SevenNet-l3i5+D3(BJ) (machine-learned potential) predicts that a neutral F vacancy in RbAsF6 [R-3] (24-atom cell, from the pure elements) has an energy of formation of 3.7 eV.

r²SCAN gives orthorhombic CuSe₂ a mean density of states in a window of roughly ±0.4 eV centred on EF of 0.462 states/eV per atom.

PBE+D3 gives a (101) slab of LiCuS [P4₂/mmc, tetragonal] (12.7 Å film) (remark: doubtful: it includes the strain energy of another functional's geometry) a specific surface energy of 0.8 J/m².

GGA-PBE gives S at the N position (S_N) in ferroelectric NaNO₂ (1 in 8) (remark: doubtful: it includes the strain energy of another functional's geometry) a substitution energy E_sub of -1.1 eV.

GGA-PBE predicts that a (0001) slab of ilmenite NiTiO₃ [R3̄, rhombohedral] (4.6 Å film) has an ionization potential of 2.3 eV.

MS2 predicts that a (100) slab of FeTeS [Pmn2₁, orthorhombic] (9.0 Å film) (remark: doubtful: it includes the strain energy of another functional's geometry) has a specific surface energy of 1.3 J/m².

GGA-PBE gives ordered Zr₀.₅Ti₀.₅Si [P2₁/m, monoclinic] a mean density of states in a window of roughly ±0.2 eV centred on EF of 0.284 states/eV per atom.

GGA-PBEsol predicts that Pd₂Ni₅ [C2/m, monoclinic] has a magnetization M of 0.6 μB per atom.

MACE-MPA-0 (machine-learned potential) predicts that a (110) slab of TiNb₂CN₂ [I4mm, tetragonal] (4.4 Å film) has a specific surface energy of 1.7 J/m².

PET-OMat-S (machine-learned potential) predicts that Li₃AgCl₄ [R3̄m, rhombohedral] has a mean atomic volume of 18 Å³ per atom.

GGA-PBEsol predicts that a (112̄0) slab of NiPt [P6̄m2, hexagonal] (6.7 Å film) has a specific surface energy of 2.3 J/m².

GGA-PBE gives a neutral Li monovacancy (V_Li) in Li₂HfF₆ [P3̄1m, trigonal] (27-atom cell) a mean outward displacement of first-shell atoms from the defect site of 0.119 Å and a maximum host-atom displacement of 0.140 Å.

GGA-PBE predicts that a (010) slab of ordered Zr₀.₅Ti₀.₅Si₂ [Amm2, orthorhombic] (5.4 Å film) has a mean density of states in a window of roughly ±0.2 eV centred on EF of 0.793 states/eV per atom.

LDA (VWN) gives HfSe2 [P63/mmc] (remark: doubtful) a mean density of states in a window of roughly ±0.2 eV centred on EF of 0.187 states/eV per atom.

GGA-PBEsol gives a (101̄1) slab of LaCu₂ [P6/mmm, hexagonal] (10.5 Å film) a work function Φ of 2.7 eV.

GGA-PBE gives L12 PdAu3 [Pm-3m] an a-axis lattice constant of 4.101 Å.

r²SCAN gives F at the O position (F_O) (site 3 of 8) in ordered Cd₀.₂₅Zn₀.₇₅O [P3m1, trigonal] (1 in 24) an a-axis lattice constant of 3.314 Å, a cell length c of 21.79 Å, an avg. dopant–NN distance (4 neighbors) of 2.204 Å and a lattice volume change on a per-atom basis of 1.117 %.

GGA-PBE gives the (001) surface of TiAl4 [Immm] (21.1 Å film) a specific surface energy of 1.3 J/m².

GGA-PBE gives a (101) slab of rutile GeO₂ [P4₂/mnm, tetragonal] (9.7 Å film) an ionization potential of 7.1 eV.

GGA-PBEsol gives TiVO₄ [Pc, monoclinic] a smallest interatomic separation of 1.830 Å.

DFT-LDA predicts that ordered Al₀.₅Ga₀.₅As [Cm, monoclinic] has a heat of formation of -0.4 eV atom⁻¹.

PBE+D3 predicts that akimotoite (MgSiO₃) (remark: doubtful: it includes the strain energy of another functional's geometry) has a heat of formation of -2.8 eV atom⁻¹. In experiments on it, the formation enthalpy is -1486.6 kJ/mol, or -3.0815 eV/atom (ilmenite, 298 K).

MACE-MPA-0 (machine-learned potential) gives Zn₂SiO₄ [Pbam, orthorhombic] a G_VRH of 60.28 GPa, a Young's modulus (Voigt–Reuss–Hill average) of 162.1 GPa, a Poisson's ratio from the Hill-averaged bulk and shear moduli of 0.345, a vL (polycrystal) of 6.771 km/s, a vt (polycrystal) of 3.297 km/s and a θD from elastic constants of 520.1 K. Measurements on Zn2SiO4 (willemite, R-3) find a Debye temperature of 815 K (298 K, calorimetric, effective value from room-temperature heat capacity).

PET-MAD-S 1.6 (machine-learned potential) predicts that N at the C position (N_C) in Si₉C [R3m, rhombohedral] (1 in 4) has a substitution energy E_sub of -1.7 eV.